We ran r²SCAN on Mo interstitial in a-MgAl2O4 (net charge +1, Fermi energy at midgap, cell average over ground-state sites) (remark: not checked against measurements; a learned potential made the glass) and found that its insertion energy relative to bulk Mo is 3.94 eV and its solution energy relative to a free molybdenum atom is -1.68 eV.
When the silicon nitride wet-etch step in which aqueous HF with H3PO4 breaks the Si-N bond of the model cluster Si(OH)F2-NHSiH3 (3 extra explicit H2O, [preassociated etchant] = 1 M, associative alternative to the lowest-energy path found) is calculated with ωB97M-V/SMD//B3LYP-D4 (remark: this method missed its lab check; rough, as a constrained structure stands in for a saddle; ωB97M-V's Si-N barriers are far below those from measured etch rates), the effective activation Gibbs energy at 25 °C (maximum rise above the lowest preceding minimum, reactants included) is 43.7 kJ mol⁻¹.
We ran rev-vdW-DF2 on the band of the antisymmetric deformation of CH3 bonded to Si (mixed with the umbrella of CH3 bonded to N; antisymmetric deformation of CH3 bonded to N; 5 modes per cell) at the reacting site after the step SiMe2(NMe2)2 → SiMe2(NMe2)* + NMe2* on bare α-Al2O3(0001) (1.4 nm² cell) (remark: not checked against measurements; other bonds also changed, which the equation doesn't show; the product may have lower forms) and found that its infrared intensity per cell for polarization perpendicular to the surface is 2.5 km/mol.
We ran r²SCAN on an O atom (bonded to 2 In and 1 Ga; 2.38 Å from the defect) at interstitial H (charge -1; as H on metal; nearest metals Ga at 1.7 Å, In at 1.9 Å, Ga at 2.9 Å, Ga at 3.0 Å and In at 3.5 Å) in amorphous In-Ga oxide (In:Ga = 1:1) (remark: such values missed their lab check; a learned potential made the glass; usually not the lowest form at this charge) and found that its ¹⁷O quadrupole coupling constant (C_Q) is 3.01 MHz and its quadrupolar asymmetry parameter η_Q is 0.64.
When Al-for-Si substitution at the Si-terminated CoSi2(111)/N-terminated TaN(0001) (WC-type) CSL interface (area per solute 0.86 nm², supercell with 7:12 surface cells, rotation angle 10.9°, in-plane strains in TaN of -2.2% and -2.2%) is calculated with RPBE (remark: not checked against measurements; an idealized interface, with no sites tried inside the TaN; a lower structure may exist; the clean interface may be only metastable), the impurity segregation energy at the most favourable site with respect to a substitutional lattice site in bulk CoSi2 (negative = exothermic) is -0.80 eV.
When the band of the skeletal bend at C bonded to O, two Ru and W (mixed with the skeletal bend at C bonded to O and W; skeletal bend at W bonded to five C and four Ru; the highest in wavenumber of 3 such; one mode per cell) at the reacting site after the step W(CO)6 → W(CO)5* + CO* on bare Ru(0001) (1.0 nm² cell) is calculated with r2SCAN+rVV10 (remark: not checked against measurements; the product may have lower forms), the infrared intensity per cell for polarization perpendicular to the surface is 17 km/mol.
We ran rev-vdW-DF2 on the O in-diffusion saddle point at the (111)-oriented Pd surface (weakest-bound O_ads of 3 per cell (5.0 atoms nm⁻²), between its minimum-energy sites on the surface and in the first 2.15 Å below, coadsorbates staying on the surface) and found that its h_O above the clean-surface top atomic plane is 0.19 Å, its distance from the oxygen atom to its nearest palladium neighbor is 1.87 Å, its shortest distance from this oxygen atom to another oxygen atom of the layer is 3.80 Å and its O Bader charge is -0.76 e.
We ran TASK on N replacing O, plus added H, near the interface of an amorphous HfO2 layer on amorphous InGa3Zn2O8 (distance from interface 1 into the amorphous InGa3Zn2O8: 0.6 Å) (remark: one site in one model; the passivant doesn't stay bonded at the defect; includes a wider rearrangement of the stack; an unsure charge correction; the same calculation in HSE06 missed its lab check) and found that its (+6/+5) charge transition level above the VBM of amorphous InGa3Zn2O8 is 1.17 eV.
We ran ωB97M-V//ωB97X-D3(BJ) on the reactant complex of the gas-phase ligand exchange Cu(P(CH3)3)(acac) + SiH3N(CH3)2 → Cu(N(CH3)2)(P(CH3)3) + SiH3OC(CH3)(CHC(CH3)(O)) (singlet; acac: acetylacetonate) (remark: not checked against measurements) and found that its H(298 K) − ΣH(free reactants, 298 K) is -44.2 kJ mol⁻¹.
We ran RPBE on rescaled rev-vdW-DF2 geometries on interstitial F in the subsurface of Si-terminated tetragonal WSi2(112) (F adlayer at 4.8 at./nm² (4 at./cell), most weakly held atom buried at its energetically preferred site no more than 2.15 Å down, rest of the layer still on the surface) (remark: the same calculation in rev-vdW-DF2 missed its lab check on pure metals; a host atom moved far off its site) and found that its energy relative to adsorbed F is 4.35 eV.
When the gas-phase dissociative electron attachment e⁻ + WO2(OMe)2 → WO(OMe)2⁻ + O is calculated with CCSD(T)//ωB97X-D3(BJ) (remark: not checked against measurements), the 0 K thermochemical threshold energy is 6.39 eV.
We ran r2SCAN+rVV10 on a surface Hf atom (bonded to 5 O and Cl, and to F of the adsorbate; 2.8 Å below the adsorbate-free surface's top heavy atom) beside reacted HF (split into F (on Hf) and H (on Cl)) on Cl-covered m-HfO2(-111) surface with 2.3 nm⁻² terminal and 6.9 nm⁻² bridging Cl (adsorbed at a surface density of 0.76 × 10¹⁴ per cm²) (remark: other products may be lower) and found that its smallest bonded Hf–O distance is 2.05 Å, its longest Hf-O bond distance is 2.13 Å, its bond distance R(Hf–Cl) is 2.49 Å and its interatomic distance of the Hf-F bond (substrate to adsorbate) is 2.10 Å.
When an isolated Ni adatom at the B-type step (triangular microfacet) on Ir(111) is calculated with RPBE (remark: the same calculation in r2SCAN+rVV10 missed its lab check on barriers), the activation energy for adatom hopping on the upper terrace is 0.196 eV, the barrier to adatom hopping along the ascending step edge, on the lower terrace side is 0.542 eV, the barrier for adatom descent by rolling over the step edge, from the upper-edge site is 0.353 eV, the Ehrlich-Schwoebel (ES) barrier, hopping mechanism, as descent saddle minus terrace saddle is 0.129 eV, the step-descent barrier by exchange, from the upper step edge is 0.913 eV and the E_ES (exchange), descent saddle relative to terrace saddle is 0.689 eV.
We ran G0W0@ωB97X-D3(BJ)//ωB97X-D3(BJ) on gaseous Se(SiH3)2 (name: bis(silyl)selenium) (remark: not checked against measurements) and found that its negative of the energy of occupied level 8 relative to vacuum, counted from the highest, degenerate levels grouped is 22.0 eV.
When the ligand transfer F* + HCOOH → HCOO* + HF, which hands HCOO to a top Si atom (originally bonded to 3 O and 1 F) on SiO2(101) (α-cristobalite) with 4.9 F nm⁻² (cell area 1.63 nm²) is calculated with ωB97M-V//r2SCAN+rVV10 with a CCSD(T) cluster correction (remark: r2SCAN+rVV10 missed its lab check on barriers), the activation energy E_a, referenced to the adsorbed state is 1.00 eV, the TS energy relative to separated reactants is 0.58 eV, the reverse activation energy from the adsorbed products is 0.49 eV and the overall activation barrier including product desorption (maximum energy increase from any state to a subsequent one) is 1.00 eV.
We ran r²SCAN on an O atom (bonded to 1 In and 2 Ga at 1.86 to 2.09 Å) in amorphous mixed oxide of indium, gallium and zinc in the atomic proportions 1:3:6 (defect-free, melt-quenched sample 7) (remark: such values missed their lab check; a learned potential made the glass) and found that its ¹⁷O quadrupole coupling constant (C_Q) is 5.71 MHz and its quadrupolar asymmetry parameter η_Q is 0.33.
When the gas-phase reaction Hf(CH3O)3Cp + cyclo[NHSiH2NHSiH2] → Hf(NHSiH2NHSiH2OCH3)(CH3O)2Cp (second reactant: a molecular model of a silazane ring of two Si; surface modeled: silicon nitride) is calculated with ωB97X-D3(BJ) (remark: a structure keeps a stray imaginary mode), the bond distance d(Si–N) (reactant 2, reacting bond) is 1.73 Å, the Mayer's bond order for the reacting silicon-nitrogen bond in the second-listed reactant is 1.05 and the Hirshfeld charge q(Si) at the reaction centre of the second reactant is 0.42 e.
We ran r²SCAN on S on P's site at the In core of the Lomer edge dislocation in InP (F-43m) (Burgers vector 1/2⟨110⟩, line along ⟨110⟩, glide plane (001), core structure: 5/7 ring, one defect per 16.7 Å of line) (remark: this method missed its lab check in Si; includes the potential of a charged line, which depends on the cell; the crystal between the cell's cores is strongly sheared) and found that its defect–dislocation binding energy at E_F = E_V + 0.37 eV, positive for attraction is 0.85 eV and its defect–dislocation binding energy at E_F = E_V + 0.61 eV, positive for attraction is 0.85 eV.
We ran r²SCAN on a Zn atom (bonded to 3 O and 1 H; to 4 O without the defect; 1.67 Å from the defect) at an O vacancy holding one H (charge +1; as H on metal; the missing O was bonded to 4 Zn; nearest metals Zn at 1.9 Å, Zn at 2.0 Å, Zn at 2.0 Å, Zn at 2.4 Å and Zn at 3.1 Å) in amorphous Ga-Zn-O with Ga:Zn = 1:5 (remark: not checked against measurements; a learned potential made the glass; without the cell's charged background, about 0.2 eV higher per unit of positive charge; with the core hole its sign may differ) and found that its initial-state chemical shift of the Zn 1s binding energy from its mean in the defect-free film is 0.41 eV and its change in the atom's initial-state Zn 1s binding energy on introducing the defect is 0.61 eV.
When a free-standing 1.91 nm thick (100) film of OsSi (Pm-3m) (13 atomic layers, both faces Si-terminated, 300 K, current along [011]) is calculated with RPBE on rescaled r2SCAN geometries (remark: not checked against measurements; functionals differ widely on its moments), the conductance per unit width in the ballistic limit is 14.6 G₀/nm, the ballistic conductance per unit cross-sectional area is 0.586 ×10¹⁵ S/m², the conductance per unit cross section relative to bulk in the ballistic limit is 1.22 and the σ/σ_bulk (same constant τ) is 0.763.
When gaseous BiMe3 (name: trimethylbismuth) is calculated with binary-encounter-Bethe (BEB) theory on G0W0 levels//ωB97X-D3(BJ) (remark: this method missed its lab check), the maximum of the total ionization cross section σ_ion(E) for electron collisions is 15.4 Å².
We ran RPBE on r2SCAN geometries on interstitial Ga in Ti2AlN (P63/mmc) (remark: not checked against measurements) and found that its heat of solution of Ga from bulk gallium is 1.73 eV.
When the gas-phase dissociative electron attachment e⁻ + AlMe2(iPr-amd) → AlMe2 + iPr-amd⁻ (iPr-amd: N,N'-diisopropylacetamidinato) is calculated with B2GP-PLYP-D3(BJ)//ωB97X-D3(BJ) (remark: not checked against measurements), the 0 K thermochemical threshold energy is 3.37 eV.
We ran PBEsol ΔSCF on r2SCAN+rVV10 geometries on a surface O atom (bonded to Ta, and to Al of the adsorbate; 1.2 Å below the adsorbate-free surface's top heavy atom) beside the adsorbed product of the step O-AlEt2* + H2O → O-AlEt(OH)* + C2H6 (earlier: AlEt3 monomer binds at O-H and loses Et as C2H6) on amorphous Ta2O5 with 4.7 OH per nm² (coverage 0.79 per nm²) (remark: its lab check passed, but had no case like this; one small patch, and a learned potential made the glass; the surface is metastable, as it has a lower form; the product may have lower forms) and found that its O 1s core-level binding energy (CLBE, from the surface's pre-adsorption vacuum level, aligned to one measured peak) is 534.75 eV and its ΔE_B(O 1s) relative to the substrate line is -0.59 eV.
When the band of the torsion of OH bonded to Mo (mixed with the bend of OH bonded to Mo; one mode per cell) at the reacting site after the step O-MoO2Cl* + H2O → O-MoO2(OH)* + HCl (earlier: MoO2Cl2 binds at O-H and loses Cl as HCl) on amorphous InGaZnO4 with 6.9 OH/nm² (simulation cell of 1.2 nm²) is calculated with PBEsol (remark: not checked against measurements; one small patch, and a learned potential made the glass; the product may have lower forms; rough, from few k-points), the absolute IR intensity A per cell (E ∥ surface, both directions summed) is 180 km/mol.
We ran r²SCAN on a Ga atom (bonded to 5 O and 1 H; to 6 O without the defect; 2.07 Å from the defect) at an O vacancy holding two H (charge 0; as two H on metals; the missing O was bonded to 3 Ga; nearest metals Ga at 2.0 Å, Ga at 2.1 Å, Ga at 2.5 Å, Ga at 3.4 Å and In at 3.5 Å) in amorphous In-Ga oxide (In:Ga = 1:5) (remark: not checked against measurements; a learned potential made the glass; with the core hole its sign may differ) and found that its initial-state chemical shift of the Ga 1s binding energy from its mean in the defect-free film is -0.35 eV and its change in the atom's initial-state Ga 1s binding energy on introducing the defect is 0.33 eV.
When the Ir_Al defect in Ga7AlAs8 (F-43m) (alloy with an ordered atomic arrangement) is calculated with r2SCAN with HSE06 band edges (remark: spin-orbit coupling matters here, and is left out; less sure for a partly filled d or f shell; a charge may not be stable; a lower state may be missing), the double donor level (1+/2+) above E_v is 0.15 eV and the double donor level (1+/2+) below E_c is 1.34 eV.
We ran DD-PBE0 on HSE06 geometries on Ca on Sn's site in rutile SnO2 (P42/mnm) (charge 0, spin 1, about C2v symmetry, nucleus: Sn with 6 O at 2.00 to 2.13 Å, 2.13 Å from the atom with the most spin, mean of 2 alike) and found that its Voronoi spin population of the atom is -0.006 electrons.
When an O atom (bonded to 3 Ga; 2.65 Å from the defect) at an O vacancy holding one H (charge +1; as H on metal; the missing O was bonded to 3 Ga; nearest metals Ga at 1.9 Å, Ga at 2.2 Å, Ga at 2.6 Å, Ga at 2.7 Å and Ga at 2.9 Å) in amorphous-phase Ga2O3 is calculated with LAK on r2SCAN geometries (remark: such values missed their lab check; a learned potential made the glass), the ¹⁷O quadrupole coupling constant (C_Q) is 4.92 MHz.
We ran DD-PBE0 on HSE06 geometries on the Zn_Al–Ti_Al center in wurtzite aluminum nitride (charge +1, spin 1/2, about Cs symmetry, nucleus: Al with 4 N at 1.87 to 1.90 Å, 1.9 Å from the atom with the most spin, mean of 2 alike) (remark: the isotropic part lacks core polarization) and found that its ²⁷Al isotropic hyperfine coupling constant is -23.5 MHz and its ²⁷Al anisotropic hyperfine constant b (A∥ = a + 2b) is 0.92 MHz.
When the Sr_As defect in monoclinic arsenic selenide (P21/c) (site 4e (3 × Se, mean bond length 2.42 Å)) is calculated with r2SCAN+rVV10 with HSE06 band edges (remark: a charge may not be stable; this method missed its lab check), the transition level (1+/3+) above E_v is 0.06 eV, the transition level (1+/3+) below E_c is 1.94 eV, the transition level (1-/1+) above E_v is 0.79 eV and the transition level (1-/1+) below E_c is 1.21 eV.
When the etch step H(g) → H (on the site's neighbour Ge), with the surface's Si-Ge parted (the first reaction of H• near the Si-Ge back bond of (*Ge)2SiCl2; once the site has reacted with 1 Cl2) on (2×1) Si0.5Ge0.5(100) with one chlorine atom chemisorbed on each atom of the surface dimers (near the site: one Ge that starts bonded to Si at 2.37, Si at 2.39, Si at 2.42 and Ge at 2.47 Å, 1.22 nm² cell) is calculated with r2SCAN+rVV10 (remark: includes the strain of a crowded layer; one random arrangement of the alloy), the bond length d_Ge–H in the product for the bond formed in the reaction is 1.55 Å.